Computed values

Calculations on hexagonal Gd₂PtSb₂ (space group P6₃mc, No. 186) with r2SCAN meta-GGA yield a net magnetic moment μ of 0.00 μ_B/atom.
Calculations on orthorhombic PrSbTe (space group Pnma, No. 62) with DFT (PBE) (remark: 4f moments left out) yield a net magnetic moment μ of 0.00 μ_B/atom.
With r²SCAN+D4, we obtain for monoclinic BPH₃F₅ (space group Cm, No. 8) a net magnetic moment μ of 0.00 μ_B/atom.
Calculations on Zn7Mn2O9 (space group P31m) with r²SCAN+U yield a net magnetic moment μ of 0.00 μ_B/atom.
Calculations on CoSc7I12 (space group R-3) with r²SCAN+U yield a net magnetic moment μ of 0.00 μ_B/atom.
With HSE06 hybrid DFT, we obtain for Fe3BO6 (space group Pnma) a net magnetic moment μ of 0.00 μ_B/atom.
Calculations on rhombohedral Rb₂KInF₆ (space group R3, No. 146) with r2SCAN meta-GGA yield a net magnetic moment μ of 0.00 μ_B/atom.
Calculations on rhombohedral AgCuZnF₆ (space group R3̄, No. 148) with r2SCAN meta-GGA yield a net magnetic moment μ of 0.00 μ_B/atom.
Calculations on orthorhombic WCoP (space group Pnma, No. 62) with r2SCAN meta-GGA yield a net magnetic moment μ of 0.00 μ_B/atom.
With r2SCAN meta-GGA, we obtain for tetragonal Cs(BF₄)F₂ (space group I4̄m2, No. 119) a net magnetic moment μ of 0.00 μ_B/atom.
Calculations on monoclinic K₂CuAuCl₆ (space group P2₁/c, No. 14) with HSEsol yield a net magnetic moment μ of 0.00 μ_B/atom.
With r2SCAN meta-GGA, we obtain for LiBeP (space group P63mc) a net magnetic moment μ of 0.00 μ_B/atom.